Calculated properties

Ba₂CrOsO₆ [P6₃mc] was studied in r2SCAN+U, where its enthalpy of formation equals -2.5 eV per atom. Within r2SCAN+rVV10, BaCrO2F [Cmcm] is found to have an enthalpy of formation of -3.0 eV per atom. Within DFT (r2SCAN), Cs₄Au₂SbP [Amm2] is found to have an enthalpy of formation of -0.6 eV per atom. BaCu2O2 [I41/amd] was studied in DFT (r2SCAN), where its enthalpy of formation equals -1.5 eV per atom. Within DFT (r2SCAN), CsRe₂P₂ [I4/mmm] is found to have an enthalpy of formation of -0.3 eV per atom. Within DFT (r2SCAN), BaCuMnO₃ [C2/c] is found to have an enthalpy of formation of -2.0 eV per atom. Within DFT (r2SCAN), Rb₅In₄I₉ [P4] is found to have an enthalpy of formation of -1.2 eV per atom. Within r2SCAN+U+rVV10, CaFe₂Br₆ [Pnnm] is found to have an enthalpy of formation of -1.3 eV per atom. ThUPdPt₅ [P4/mmm] was studied in DFT (r2SCAN), where its enthalpy of formation equals -1.0 eV per atom. FrCaI₃ [Pnma] was studied in r2SCAN+rVV10, where its enthalpy of formation equals -1.8 eV per atom. Within DFT (r2SCAN), Ba₂AlRuO₆ [P3̄m1] is found to have an enthalpy of formation of -2.6 eV per atom. Mg4Zr5Zn [P4/mmm] was studied in DFT (r2SCAN), where its enthalpy of formation equals -0.1 eV per atom.